[DD-RSH-CAM] Na3AgO2 [Ibam], Mg on Na's site, site 4a at 0 0 0.25: transition level above valence band (+1/0) = 3.38 eV, transition level below conduction band (+1/0) = 0.20 eV